DFT results

## monoclinic C4SBr4 (space group Pc, monoclinic)
r²SCAN+rVV10 results
convex hull distance ΔE_hull: 286 meV per atom
E_coh: 4.17 eV per atom
density ρ: 3.36 g/cm3

## orthorhombic Ti4CuO2 (space group Cmcm, orthorhombic)
r²SCAN results
stiffness coefficient c44: 91.4 GPa
stiffness coefficient c55: 112 GPa
stiffness coefficient c66: 130 GPa

## orthorhombic Na2AuP (space group Cmcm, orthorhombic)
HSE06 results
calculated min. direct gap: 0.81 eV
calculated E_gap with SO coupling: 0.67 eV
calculated min. direct gap (incl. SOC): 0.73 eV

## C14H8ClCuN5O4 (space group Cc)
r²SCAN+rVV10 results
formation energy from the elements: 0.03 eV per atom

## 1T-silicon ditelluride
r²SCAN+rVV10 results
wavelength of the reflectance dip: 520 nm
R at the reflectance dip: 30 %

## tetragonal TlBi4F13 (space group I-4, tetragonal)
r²SCAN results
conduction-band effective mass parallel to the ab plane: 5.3 m0
electron effective mass me* along the c direction: 1.2 m0

## HfNi12Al3 (space group P4/mmm)
r²SCAN results
calculated E_gap with SO coupling: 0.00 eV

## cubic HfCoRhZn (space group F-43m, cubic)
r²SCAN results
Hf 5d electron count per atom (filled states): 3.2
centroid of the occupied Hf 5d PDOS (EF = 0): -2.78 eV
Co 3d electron count per atom (filled states): 8.0
centroid of the occupied Co 3d PDOS (EF = 0): -1.72 eV
Rh 4d electron count per atom (filled states): 8.4
centroid of the occupied Rh 4d PDOS (EF = 0): -2.92 eV

## orthorhombic Sc2HfFe (space group Pnma, orthorhombic)
r²SCAN results
average volume per atom: 20.2 Å³/atom

## trigonal CaMgBe2H8 (space group P-3, trigonal)
r²SCAN results
EFG tensor eigenvalue Vzz for Ca: 0.069 ×10²¹ V/m²
EFG asymmetry parameter η at the Ca site: 0.00
Ca NQCC (absolute value): 0.068 MHz
maximum calcium nuclear quadrupole resonance (NQR) frequency: 0.015 MHz
EFG tensor eigenvalue Vzz for Mg: -1.09 ×10²¹ V/m²
EFG asymmetry parameter η at the Mg site: 0.00

## orthorhombic Sc4RhTe (space group Pnma, orthorhombic)
r²SCAN results
Sc 3d electron count per atom (filled states): 1.9
centroid of the occupied Sc 3d PDOS (EF = 0): -1.63 eV
Rh 4d electron count per atom (filled states): 8.4
centroid of the occupied Rh 4d PDOS (EF = 0): -2.96 eV
Te 5s electron count per atom (filled states): 1.7
centroid of the occupied Te 5s PDOS (EF = 0): -12.68 eV

## CsP5 (space group Pmc21)
r²SCAN+rVV10 results
pressure derivative of the band gap: -1.1 meV/GPa
calculated ∂Eg/∂(ln V): 0.03 eV
calculated V(∂Eg^dir/∂V): -0.39 eV
bulk modulus −V(∂P/∂V): 23.2 GPa

## Ag2Bi2Al2S3Cl8 (space group P-62c)
r²SCAN+rVV10 results
stiffness coefficient c11: 44.8 GPa
stiffness coefficient c12: 30.3 GPa
stiffness coefficient c13: 9.5 GPa
stiffness coefficient c33: 39.1 GPa
stiffness coefficient c44: 7.1 GPa

## triclinic C14H16F5N3O (space group P-1, triclinic)
r²SCAN+rVV10 results
nearest-neighbour C–H distance: 1.09 Å
nearest-neighbour C–N distance: 1.29 Å
nearest-neighbour C–F distance: 1.33 Å
shortest C–C distance: 1.38 Å
nearest-neighbour O–N distance: 1.40 Å
nearest-neighbour C–O distance: 1.46 Å

## hexagonal Sc6CoAl2 (space group P-62m, hexagonal)
r²SCAN results
N_3d(EF) of Sc in states/(eV·Sc atom): 0.61
N_3d(EF) of Co in states/(eV·Co atom): 0.18
N_3p(EF) of Al in states/(eV·Al atom): 0.25

## orthorhombic Mn3Rh3Pt2 (space group Cmmm, orthorhombic)
r²SCAN results
magnitude of the Mn spin magnetic moment with spin-orbit coupling: 3.86 μB

## CaAg3Ga2 (space group Cmmm)
r²SCAN results
unscreened free-electron (Drude) plasma energy: 6.07 eV
smallest principal value of unscreened ħω_p: 5.13 eV
lowest plasmon excitation energy: 10.66 eV
negative of the ratio of the real to the imaginary part of the permittivity at 633 nm: 0.67
absorptance averaged over the solar spectrum in the opaque limit: 30 %
light transmittance τv of a 10 nm layer: 32 %

## orthorhombic Na5PS4F2 (space group Amm2, orthorhombic)
r²SCAN shifted to the HSE06 gap results
na(589 nm): 1.86
real part of the refractive index for E ∥ b at 589 nm: 1.87
index of refraction for c-polarized light (589 nm): 1.87

## monoclinic Ni2Mn3O8 (space group C2/m, monoclinic)
r²SCAN+U results
stiffness coefficient c11: 216 GPa
stiffness coefficient c12: 84.6 GPa
stiffness coefficient c13: 99.8 GPa
stiffness coefficient c22: 379 GPa
stiffness coefficient c23: 111 GPa
stiffness coefficient c33: 328 GPa

## monoclinic Rb3Ce2PuSe6 (space group C2/m, monoclinic)
r²SCAN+rVV10 results
saturation magnetization: 0.21 T

## orthorhombic BaYMnO4 (space group Pnma, orthorhombic)
r²SCAN+U shifted to the HSE06 gap results
photon energy hν at the 10 per micron onset of direct absorption: 1.99 eV
absorption coefficient at 589 nm from direct transitions: 23 per μm
limiting efficiency of a 0.5-micrometre-thick solar cell based on the direct absorption spectrum: 22.1 %

## tetragonal NbVPd2 (space group P4/mmm, tetragonal)
r²SCAN results
stiffness coefficient c11: 328 GPa
stiffness coefficient c12: 47.1 GPa
stiffness coefficient c13: 141 GPa
stiffness coefficient c33: 298 GPa
stiffness coefficient c44: 114 GPa
stiffness coefficient c66: 29.9 GPa

## orthorhombic Sr2PtAuIn4 (space group Amm2, orthorhombic)
r²SCAN results
Im ε_inter at ħω = 0.5 eV: 42
Im ε_inter at ħω = 0.75 eV: 36
Im ε_inter at ħω = 1 eV: 30
Im ε_inter at ħω = 1.25 eV: 26
Im ε_inter at ħω = 1.5 eV: 23
Im ε_inter at ħω = 2 eV: 17

## Zn2(TeO3)Br2 (space group Pccn)
r²SCAN+rVV10 results
electron effective mass along b: 3.7 m0
electron effective mass me* along the c direction: 5.4 m0
conduction-band effective mass along a: 7.9 m0